DFT results

amorphous Ga-Zn oxide (Ga:Zn = 1:2), Zn atom (bonded to 5 O at 1.95 to 2.32 Å), defect-free, quenched sample 6 | HSE06 on r2SCAN geometries (remark: such values missed their lab check; a learned potential made the glass) | ⁶⁷Zn NQCC (C_Q): -23.2 MHz
amorphous In-Zn oxide (In:Zn = 1:2), Zn atom (bonded to 3 O; to 4 O without the defect; 2.22 Å from the defect) at interstitial H (charge -1; as a hydroxyl; nearest metals Zn at 2.2 Å, Zn at 2.4 Å, Zn at 2.5 Å, Zn at 2.5 Å and Zn at 2.6 Å) | LAK on r2SCAN geometries (remark: such values missed their lab check; a learned potential made the glass; it may ionize in a larger cell; metals trap two of the electrons, and in HSE06 such forms are almost never as stable as charge +1; includes a lasting rearrangement of the glass) | ⁶⁷Zn NQCC (C_Q): 47.3 MHz
a-In–Ga–Zn–O with cation ratio In:Ga:Zn = 1:3:6, Zn atom (neighbours O at 1.93, 2.03 and 2.32 Å; H at 1.62 Å; nearest metal Zn at 2.79 Å; 1.62 Å from the defect) at interstitial H (charge -1; as H on metal; nearest metals Zn at 1.6 Å, Zn at 1.8 Å, Ga at 2.5 Å, Zn at 3.1 Å and Zn at 3.3 Å) | LAK on r2SCAN geometries (remark: such values missed their lab check; a learned potential made the glass; usually not the lowest form at this charge) | ⁶⁷Zn NQCC (C_Q): 32.1 MHz | ηQ: 0.67
a-GaZnO (Ga:Zn = 1:5), Zn atom (bonded to 4 O; 3.13 Å from the defect) at an O vacancy (charge +2; the missing O was bonded to 1 Ga and 2 Zn; nearest metals Zn at 1.8 Å, Zn at 1.8 Å, Ga at 2.9 Å, Zn at 3.1 Å and Zn at 3.5 Å) | HSE06 on r2SCAN geometries (remark: such values missed their lab check; a learned potential made the glass) | ⁶⁷Zn NQCC (C_Q): -19.9 MHz
a-InZnO (In:Zn = 1:3), Zn atom (bonded to 4 O and 1 H; to 4 O without the defect; 1.81 Å from the defect) at an O vacancy holding two H (charge 0; as two H on metals; the missing O was bonded to 1 In and 3 Zn; nearest metals In at 2.0 Å, Zn at 2.1 Å, Zn at 2.1 Å, Zn at 2.3 Å and In at 3.3 Å) | HSE06 on r2SCAN geometries (remark: such values missed their lab check; a learned potential made the glass) | ⁶⁷Zn NQCC (C_Q): 31.0 MHz
amorphous In-Zn oxide (In:Zn = 1:1), Zn atom (neighbours O at 1.99, 2.00 and 2.06 Å; H at 1.66 Å; nearest metal Zn at 2.91 Å; 1.66 Å from the defect) at an O vacancy with one H 2.2 Å away (charge -1; as H on metal; the missing O was bonded to 2 In and 1 Zn; the metals nearest to the vacant site are Zn at 1.7 Å, In at 1.7 Å, In at 1.9 Å, Zn at 3.1 Å and Zn at 3.5 Å) | LAK on r2SCAN geometries (remark: such values missed their lab check; a learned potential made the glass; it may ionize in a larger cell; metals trap two of the electrons, and in HSE06 such forms are almost never as stable as charge +1) | ⁶⁷Zn NQCC (C_Q): 12.1 MHz | ηQ: 0.71
a-GaZnO (Ga:Zn = 2:1), Zn atom (bonded to 4 O at 1.94 to 2.03 Å), defect-free, quenched sample 3 | HSE06 on r2SCAN geometries (remark: such values missed their lab check; a learned potential made the glass) | ⁶⁷Zn NQCC (C_Q): -19.6 MHz
amorphous In-Ga-Zn oxide (In:Ga:Zn = 1:3:2), Zn atom (bonded to 5 O; 3.44 Å from the defect) at an O vacancy holding one H (charge -1; as H on metal; the missing O was bonded to 2 Ga and 1 Zn; nearest metals Ga at 1.6 Å, Zn at 1.7 Å, Ga at 1.9 Å, Ga at 2.9 Å and Zn at 3.4 Å) | HSE06 on r2SCAN geometries (remark: such values missed their lab check; a learned potential made the glass; it may ionize in a larger cell; metals trap two of the electrons, and in HSE06 such forms are almost never as stable as charge +1) | ⁶⁷Zn NQCC (C_Q): -18.7 MHz
a-InZnO (In:Zn = 1:5), Zn atom (with a share of the trapped electrons; neighbours O at 1.90, 2.10 and 2.14 Å; nearest metal Zn at 2.44 Å; 2.01 Å from the defect) at an O vacancy (charge 0; the missing O was bonded to 1 In and 3 Zn; nearest metals Zn at 1.5 Å, Zn at 2.0 Å, Zn at 2.4 Å, In at 2.5 Å and Zn at 3.1 Å) | LAK on r2SCAN geometries (remark: such values missed their lab check; a learned potential made the glass) | ⁶⁷Zn NQCC (C_Q): -22.6 MHz | ηQ: 0.48
amorphous In-Ga-Zn oxide (In:Ga:Zn = 2:1:3), Zn atom (bonded to 4 O; 2.76 Å from the defect) at an O vacancy holding one H (charge -1; as H on metal; the missing O was bonded to 2 In and 2 Zn; nearest metals In at 2.2 Å, In at 2.3 Å, Zn at 2.4 Å, Ga at 2.9 Å and Zn at 3.0 Å) | LAK on r2SCAN geometries (remark: such values missed their lab check; a learned potential made the glass; it may ionize in a larger cell; metals trap two of the electrons, and in HSE06 such forms are almost never as stable as charge +1) | ⁶⁷Zn NQCC (C_Q): 17.0 MHz
amorphous In-Ga-Zn oxide (In:Ga:Zn = 2:1:2), Zn atom (bonded to 4 O at 1.91 to 2.02 Å) (the 3rd highest in coupling of 3 such), defect-free, quenched sample 6 | DFT-r2SCAN (remark: such values missed their lab check; a learned potential made the glass) | ⁶⁷Zn NQCC (C_Q): -18.7 MHz | ηQ: 0.62
a-GaZnO (Ga:Zn = 1:1), Zn atom (bonded to 4 O; 3.94 Å from the defect) at an O vacancy (charge +2; the missing O was bonded to 1 Ga and 2 Zn; nearest metals Zn at 2.5 Å, Zn at 2.5 Å, Ga at 2.8 Å, Ga at 3.1 Å and Ga at 3.4 Å) | HSE06 on r2SCAN geometries (remark: such values missed their lab check; a learned potential made the glass; includes a lasting rearrangement of the glass) | ⁶⁷Zn NQCC (C_Q): 16.9 MHz
amorphous In-Zn oxide (In:Zn = 2:1), Zn atom (bonded to 4 O; 2.49 Å from the defect) at interstitial H (charge +1; as a hydroxyl; nearest metals Zn at 2.4 Å, Zn at 2.5 Å, In at 2.6 Å, Zn at 2.6 Å and Zn at 3.0 Å) | LAK on r2SCAN geometries (remark: such values missed their lab check; a learned potential made the glass) | ⁶⁷Zn NQCC (C_Q): 15.5 MHz
low-density amorphous InGaZnO₄ (5.24 g/cm³), Zn atom (bonded to 4 O; 3.09 Å from the defect) at interstitial H (charge +1; as a hydroxyl; nearest metals Zn at 2.5 Å, In at 2.7 Å, Zn at 3.0 Å, Zn at 3.1 Å and Ga at 3.4 Å) | HSE06 on r2SCAN geometries (remark: such values missed their lab check; a learned potential made the glass; includes a lasting rearrangement of the glass) | ⁶⁷Zn NQCC (C_Q): 25.5 MHz
a-In–Ga–Zn–O with cation ratio In:Ga:Zn = 5:1:6, Zn atom (with a share of the trapped electrons; neighbours O at 1.87, 2.04 and 2.10 Å; nearest metal In at 2.52 Å; 3.88 Å from the defect) at interstitial H (charge -1; as a hydroxyl; nearest metals Zn at 2.3 Å, Zn at 2.6 Å, In at 2.7 Å, In at 2.9 Å and In at 2.9 Å) | HSE06 on r2SCAN geometries (remark: such values missed their lab check; a learned potential made the glass; it may ionize in a larger cell; metals trap two of the electrons, and in HSE06 such forms are almost never as stable as charge +1; includes a lasting rearrangement of the glass) | ⁶⁷Zn NQCC (C_Q): -23.5 MHz | ηQ: 0.71
amorphous In-Ga-Zn oxide (In:Ga:Zn = 1:2:1), Zn atom (neighbours O at 2.03, 2.10, 2.11 and 2.13 Å; H at 1.61 Å; nearest metal Zn at 3.09 Å; 1.61 Å from the defect) at an O vacancy holding one H (charge -1; as H on metal; the missing O was bonded to 2 Ga and 1 Zn; nearest metals Ga at 1.4 Å, Ga at 2.1 Å, Zn at 2.6 Å, Ga at 2.9 Å and Ga at 3.1 Å) | DFT-r2SCAN (remark: such values missed their lab check; a learned potential made the glass; it may ionize in a larger cell; metals trap two of the electrons, and in HSE06 such forms are almost never as stable as charge +1) | ⁶⁷Zn NQCC (C_Q): -25.5 MHz | ηQ: 0.71
a-In–Ga–Zn–O with cation ratio In:Ga:Zn = 2:1:1, Zn atom (bonded to 4 O; 2.59 Å from the defect) at interstitial H (charge +1; as a hydroxyl; nearest metals Zn at 2.6 Å, In at 2.7 Å, In at 3.0 Å, In at 3.0 Å and In at 3.0 Å) | HSE06 on r2SCAN geometries (remark: such values missed their lab check; a learned potential made the glass; includes a lasting rearrangement of the glass; the sign means little, as η is near 1) | ⁶⁷Zn NQCC (C_Q): -17.2 MHz
a-InZnO (In:Zn = 5:1), Zn atom (bonded to 4 O; 2.36 Å from the defect) at interstitial H (charge +1; as a hydroxyl; nearest metals Zn at 2.4 Å, In at 2.6 Å, In at 2.7 Å, In at 3.0 Å and In at 3.1 Å) | LAK on r2SCAN geometries (remark: such values missed their lab check; a learned potential made the glass) | ⁶⁷Zn NQCC (C_Q): -15.5 MHz
amorphous In-Ga-Zn oxide (In:Ga:Zn = 1:1:2), Zn atom (bonded to 4 O; 3.06 Å from the defect) at an O vacancy (charge +2; the missing O was bonded to 2 Ga and 1 Zn; nearest metals Zn at 2.6 Å, Ga at 2.9 Å, Ga at 3.0 Å, Zn at 3.1 Å and Zn at 3.2 Å) | HSE06 on r2SCAN geometries (remark: such values missed their lab check; a learned potential made the glass; includes a lasting rearrangement of the glass) | ⁶⁷Zn NQCC (C_Q): -15.4 MHz